DFT results

## triclinic C₄H₈N₁₀O₈ (P1̄), -0.8% biaxial strain parallel to (010)
HSE06+BSE results
binding energy E_b of the lowest-energy direct exciton: 2.133 eV
optical gap (lowest bright exciton): 2.181 eV

## tetragonal CuCd₂AlTe₄ (I4̄2m)
r²SCAN results
orientationally averaged effective hole mass (harmonic average): 0.280 m_0
polycrystalline shear modulus in the Voigt-Reuss-Hill approximation: 18.82 GPa
polycrystalline Young's modulus (Hill): 49.79 GPa
C11: 62.08 GPa
C12: 37.94 GPa

## Ta2WVTe8 (P3m1)
r²SCAN+rVV10 results
remark: doubtful: the cells may be in different spin or electronic states, so their differences needn't come from the stated change
net magnetic moment μ: 0.1 μB/atom

## rhombohedral Zr₂Mo₂CrC₅ (R3m), +1% uniaxial deformation along [0001]
r²SCAN results
a: 3.159 angstrom
cell length c: 38.48 angstrom
mass density: 7.284 g/cm3
average nearest-neighbor distance: 2.204 angstrom
minimum first-shell distance around C: 2.149 angstrom
distance from carbon to the furthest atom in its first coordination sphere: 2.316 angstrom

## orthorhombic perovskite CdTiO₃ (Pnma), -0.8% uniaxial deformation along [001]
EV93 results
median energy of optical excitations: 5.026 eV

## pyrochlore Lu₂V₂O₇, at 4 GPa
vdW-DF2 results
net magnetic moment μ: 0.2 μB/atom
measured: Lu2V2O7 (pyrochlore, Fd-3m) at ambient pressure: saturation moment per atom 0.169 μB (4.2 K)

## trigonal Ca₃Sc₃Si₂TaO₁₄ (P321)
HSE06+BSE results
binding energy E_b of the lowest-energy direct exciton: 1.182 eV
optical gap (lowest bright exciton): 5.103 eV
n_BSE(589 nm): 1.932

## cubic PtBiS (P2₁3)
r²SCAN results
atomic volume: 21 A^3/atom